P2S7 (P-1), neutral Vac_S center (site 1 of 7), 36-atom cell, P-rich; r²SCAN+D4 (remark: doubtful: it includes the strain energy of another functional's geometry); defect formation enthalpy ΔHf: 1.29 eV